Calculated properties

CuGa$_{3}$ in No. 65
functional: PBEsol
theoretical density: 7.261 g/cm³
nearest-neighbor distance averaged over all atoms: 2.614 Å
a: 5.228 Å
cell parameter along the b axis: 7.637 Å
cell parameter along the c axis: 3.124 Å
mean distance d$_{avg}$ of the 12 nearest atoms from the Cu site: 2.817 Å

fluorite calcium fluoride, -1.5% biaxial strain parallel to (110)
functional: HSE06
theoretical density: 3.228 g/cm³
nearest-neighbor distance averaged over all atoms: 2.338 Å
minimum first-shell distance around Ca: 2.338 Å
maximum distance from Ca to its first-shell neighbors: 2.371 Å
(110) out-of-plane strain: 1.285 %
experiment: unstrained CaF2 (Fm-3m): density 3.18 g/cm³ (natural)